{"formula": "clean W(110)", "case": "reaction MoO2Br2 → MoO2Br* + Br* at a full inhibitor layer of butanethiol (bound by BuSH → C4H9S* + ½ H2; 6.1 per nm²), supercell area of 1.48 nm²", "xc": "optB88-vdW//r2SCAN+rVV10", "remark": "not checked against measurements; the inhibitors move aside, over an unknown barrier; the top may be a constrained point on the way into the layer", "transition-state energy (relative to the separated reactants) [eV]": 2.15, "shift of the transition-state energy by the inhibitor (inhibited less uninhibited surface, each at its best site) [eV]": 7.12}
{"formula": "bare amorphous HfO2 surface", "case": "reaction [C4H9S]* + Hf(NMe2)4 → NMe2* + [C4H9S]Hf(NMe2)3 (Hf(NMe2)4 = tetrakis(dimethylamido)hafnium) at a full inhibitor layer of butanethiol (bound by BuSH → C4H9S* + H*; 0.8 per nm²), cell footprint 1.19 nm², gas pressure set to 10 Pa", "xc": "transition-state theory on r2SCAN+rVV10", "remark": "not checked against measurements; in the adsorbed product the ligand only bridges to the surface; no saddle was found; one patch of a glass that a learned potential made; the products lie above the transition state; with estimated vibrations", "log10 of the net rate per site in s⁻¹, ignoring competing reactions (150 °C)": -17.6, "log10 of the net rate per site in s⁻¹, ignoring competing reactions (250 °C)": -10.0, "log10 of the net rate per site in s⁻¹, ignoring competing reactions (350 °C)": -4.8}
{"formula": "dried a-SiO2 substrate with strained Si exposed at the surface and free OH at 1.4 groups/nm²", "case": "reaction O-H* + Hf(MeCp)2Me(OMe) → O-Hf(MeCp)2Me* + MeOH (Hf(MeCp)2Me(OMe) = methoxo(methyl)bis(methylcyclopentadienyl)hafnium), cell footprint 1.45 nm², gas pressure set to 10 Pa", "xc": "transition-state theory on HSE06-D3(BJ)//r2SCAN+rVV10", "remark": "r2SCAN+rVV10 missed its lab check on sticking probabilities; one patch of a glass that a learned potential made; the slab has a lower form; with estimated vibrations", "log10 of the net rate per site in s⁻¹, ignoring competing reactions (150 °C)": -3.7, "log10 of the net rate per site in s⁻¹, ignoring competing reactions (250 °C)": -0.6, "log10 of the net rate per site in s⁻¹, ignoring competing reactions (350 °C)": 0.4, "log10 of the net rate per site in s⁻¹, ignoring competing reactions (450 °C)": -0.3}
{"formula": "clean Ru(0001)", "case": "tris(acetylacetonato)ruthenium adsorbed on a full inhibitor layer of (dimethylamino)trimethylsilane (bound by SiMe3(NMe2) → SiC5H14N* + ½ H2; 1.9 per nm²), less one molecule per cell,, supercell area of 1.57 nm²", "xc": "rev-vdW-DF2//r2SCAN+rVV10", "remark": "not checked against measurements", "molecular adsorption energy (negative if bound) [eV]": -0.74}
{"formula": "silicon (100)-(2×1) surface in which every dimer carries one NH2 group and one hydrogen atom (NH2 always on the same side of the row)", "case": "bis(ethylcyclopentadienyl)ruthenium adsorbed on a full inhibitor layer of butanethiol (bound by BuSH + NH2* → C4H9S* + NH3; 3.4 per nm²), less one molecule per cell,, cell footprint 1.18 nm², gas pressure set to 10 Pa", "xc": "transition-state theory on r2SCAN+rVV10", "remark": "not checked against measurements; crowded by its periodic images; with estimated vibrations", "log10 of the equilibrium fractional coverage by the intact molecule, ignoring reactions (250 °C)": -4.7}
{"formula": "OH-covered wurtzite CoO(0001) (5.7 bridging OH/nm²) as a model for the native oxide on Co", "case": "reaction [C4H9O3P]H* + Ru(EtCp)2 → [C4H9O3P]Ru(EtCp)* + EtCpH (Ru(EtCp)2 = bis(ethylcyclopentadienyl)ruthenium) at a full inhibitor layer of butylphosphonic acid (bound by BuPO3H2 → PC4H10O3* + H*; 2.8 per nm²), cell footprint 1.40 nm², gas pressure set to 10 Pa", "xc": "transition-state theory on optB88-vdW//r2SCAN+rVV10", "remark": "not checked against measurements; an unconfirmed saddle; the product can fall back, so it assumes a further step that takes 1 s; the separated products may be too high; this method nearly closes the oxide's gap; with estimated vibrations", "log10 of the net rate per site in s⁻¹, ignoring competing reactions (150 °C)": -10.3, "log10 of the net rate per site in s⁻¹, ignoring competing reactions (250 °C)": -7.6, "log10 of the net rate per site in s⁻¹, ignoring competing reactions (350 °C)": -5.7}
{"formula": "bare TiN(100) slab", "case": "SiH3(NSi2H6) adsorbed on a full inhibitor layer of aniline (bound by aniline → C6H6N* + ½ H2; 4.5 per nm²), less one molecule per cell,, supercell area of 1.78 nm²", "xc": "r2SCAN+rVV10", "shortest distance from the molecule's H to the surface's Ti [Å]": 1.84, "shortest distance from the molecule's Si to the surface's N [Å]": 2.01, "shortest distance from the molecule's Si to an inhibitor's N [Å]": 1.93, "height of the precursor's Si above the undisturbed layer's top heavy atom [Å]": -3.7, "net Bader charge of the adsorbed molecule [e]": 0.17}
{"formula": "amorphous Si3N4 with 4.3 NH2 and 4.3 NH per nm², carrying the product of N-H* + CoCp2 → N-Co(C5H5)* + CpH", "case": "reaction Co(C5H5)* + H2 → CoH(C5H5)* + H* (with that H on an atom that held the fragment), 1.16 nm² cell, gas at 10 Pa", "xc": "transition-state theory on rev-vdW-DF2//r2SCAN+rVV10", "remark": "not checked against measurements; its edge-sharing tetrahedra may be unusually reactive; one patch of a glass that a learned potential made; the precursor's own reaction is doubtful; the reference surface relaxed to a lower form; the slab has a lower form", "log10 of the reverse rate constant in s⁻¹ (250 °C)": 4.9}
{"formula": "native-oxide model for ruthenium consisting of a disordered RuO2 layer on Ru(0001) with 3.8 OH per square nanometre", "case": "reaction Ru(EtCp)2 → C14H17Ru* + H* (by C-H scission; Ru(EtCp)2 = bis(ethylcyclopentadienyl)ruthenium) at a full inhibitor layer of acetic acid (bound by AcOH + OH* → C2H3O2* + H2O; 3.8 per nm²), cell footprint 1.57 nm², gas pressure set to 10 Pa", "xc": "transition-state theory on r2SCAN+rVV10", "remark": "not checked against measurements; an unconfirmed saddle; one patch of a glass that a learned potential made; with estimated vibrations", "Arrhenius activation energy of the reaction from the adsorbed state (250 °C) [eV]": 1.75, "log10 of the prefactor of the reaction from the adsorbed state in s⁻¹ (250 °C)": 13.5, "log10 of the rate constant of the reaction from the adsorbed state in s⁻¹ (250 °C)": -3.3, "log10 of the reverse rate constant in s⁻¹ (250 °C)": 5.5, "log10 of the forward rate per site in s⁻¹, ignoring the reverse reaction (250 °C)": -7.0}
{"formula": "clean Co(0001)", "case": "reaction C5H14NSi* + H2O → SiMe3(NMe2) + OH* at a full inhibitor layer of (dimethylamino)trimethylsilane (bound by SiMe3(NMe2) → SiC5H14N* + ½ H2; 2.0 per nm²), supercell area of 1.47 nm²", "xc": "rev-vdW-DF2//r2SCAN+rVV10", "remark": "r2SCAN+rVV10 missed its lab check on layers' densities and losses", "activation barrier (from the adsorbed state) [eV]": 0.81, "transition-state energy (relative to the separated reactants) [eV]": 0.41, "largest barrier from a minimum on the path itself [eV]": 0.87, "reaction energy (from the separated reactants to the adsorbed products) [eV]": -0.75, "reaction energy (from the separated reactants to the separated products) [eV]": -0.03, "desorption energy of the gaseous product [eV]": 0.72}
{"formula": "amorphous MoO3 with 4.1 OH per nm² (a model of molybdenum's native oxide)", "case": "reaction [C2H5O]* + MoO2Cl2 → Cl* + [C2H5O]MoO2Cl at a full inhibitor layer of ethanol (bound by EtOH + OH* → C2H5O* + H2O; 3.4 per nm²), less one molecule per cell,, 1.46 nm² cell, gas at 10 Pa", "xc": "transition-state theory on HSE06-D3(BJ)//r2SCAN+rVV10", "remark": "not checked against measurements; from a constrained structure, not a true saddle; in the adsorbed product the ligand only bridges to the surface; one patch of a glass that a learned potential made; the constraint may raise the top; the products lie above the transition state; with estimated vibrations", "log10 of the reverse rate constant in s⁻¹ (400 °C)": 9.7}
{"formula": "clean Cu(100)", "case": "reaction Ru(EtCp)2 → Ru(EtCp)* + EtCp* (Ru(EtCp)2 = bis(ethylcyclopentadienyl)ruthenium), supercell area of 1.01 nm²", "xc": "optB88-vdW//r2SCAN+rVV10", "remark": "not checked against measurements", "reaction energy (from the separated reactants to the adsorbed products, with the surface annealed) [eV]": -1.34}